{"formula": "Ni4 Ta1 Te6 Zr1", "sg": "Pm, No. 6", "xc": "rev-vdW-DF2", "density of states within about 0.4 eV of the Fermi level [states/eV per atom]": 0.723}
{"formula": "C1 Hg3 N2 Ti9", "sg": "P-3m1, No. 164", "case": "on the lattice of Ti9Zn3CN2", "xc": "DFT-r2SCAN", "density of states within about 0.4 eV of the Fermi level [states/eV per atom]": 0.764}
{"formula": "La5 Pb3 Zn1", "sg": "P6₃/mcm, No. 193", "case": "-0.8% biaxial strain in the (0001) plane", "xc": "r²SCAN+rVV10", "density of states within about 0.4 eV of the Fermi level [states/eV per atom]": 1.020, "energy relative to the unstrained cell [meV/atom]": 1.507, "mean in-plane stress, positive in tension [GPa]": -0.961}
{"formula": "In8As3Sb5", "sg": "C222", "case": "-2.4% uniaxial strain along [100]", "xc": "DFT-r2SCAN", "density of states within about 0.4 eV of the Fermi level [states/eV per atom]": 0.406, "uniaxial stress, positive in tension [GPa]": -1.426}
{"formula": "C₄H₁₂AgN₂O₆", "sg": "C2/c, No. 15", "xc": "vdW-DF-C09", "density of states within about 0.4 eV of the Fermi level [states/eV per atom]": 0.107}
{"formula": "Mo1 Se8 Sn2 W1", "sg": "P3m1, No. 156", "case": "+2.25% shear strain between [0001] and [1-100]", "xc": "rev-vdW-DF2", "density of states within about 0.4 eV of the Fermi level [states/eV per atom]": 0.295, "energy relative to the unstrained cell [meV/atom]": 0.294, "shear stress [GPa]": 0.176}
{"formula": "Y2FeC", "sg": "Immm", "case": "spins ferromagnetic", "xc": "r²SCAN+SOC", "density of states within about 0.4 eV of the Fermi level [states/eV per atom]": 0.575, "largest spin moment on one atom [μB]": 1.831, "largest orbital moment on one atom, in size [μB]": 0.038}
{"formula": "Fe2 S6 Te1", "sg": "P4₂/mnm, No. 136", "case": "at 15 GPa", "xc": "DFT-r2SCAN", "density of states within about 0.4 eV of the Fermi level [states/eV per atom]": 0.423, "spin polarisation near the Fermi level [%]": -28.40, "largest spin moment on one atom [μB]": 1.376}
{"formula": "Cd1 Cu3 Mg1 Sn1", "sg": "P6₃mc, No. 186", "xc": "PBEsol+D3", "density of states within about 0.4 eV of the Fermi level [states/eV per atom]": 0.230}
{"formula": "La3 Pd2 Pt7", "sg": "R-3m, No. 166", "xc": "DFT-PBEsol", "density of states within about 0.4 eV of the Fermi level [states/eV per atom]": 0.639, "shear modulus (Hill average) [GPa]": 59.45, "Young's modulus (Hill average) [GPa]": 159.8, "elastic constant C11 [GPa]": 269.6, "elastic constant C12 [GPa]": 139.1, "elastic constant C13 [GPa]": 114.4}
{"formula": "Ca7 Ni4 Sr1", "sg": "P1, No. 1", "case": "+4.5% biaxial strain in the (100) plane", "xc": "DFT-r2SCAN", "density of states within about 0.4 eV of the Fermi level [states/eV per atom]": 0.815, "energy relative to the unstrained cell [meV/atom]": 14.34, "mean in-plane stress, positive in tension [GPa]": 1.486}
{"formula": "Ni1 Pd1 Ta1", "sg": "Pmmn, No. 59", "xc": "rMS-RPBEl", "density of states within about 0.4 eV of the Fermi level [states/eV per atom]": 0.499}
{"formula": "Al12 Mn1", "sg": "Im-3, No. 204", "case": "-0.75% biaxial strain in the (001) plane", "xc": "LAK", "density of states within about 0.4 eV of the Fermi level [states/eV per atom]": 0.251}
{"formula": "Ge4 Pd7", "sg": "Imm2, No. 44", "xc": "BEEF-vdW", "density of states within about 0.4 eV of the Fermi level [states/eV per atom]": 0.341}
{"formula": "As2 Se6 Sn3", "sg": "P-31m, No. 162", "case": "on the lattice of Sn3Sb2Se6", "xc": "DFT-HSE06", "density of states within about 0.4 eV of the Fermi level [states/eV per atom]": 0.099}
{"formula": "Hg5SnSe4Te2", "sg": "Pmm2", "xc": "DFT-HSE06", "density of states within about 0.4 eV of the Fermi level [states/eV per atom]": 0.307}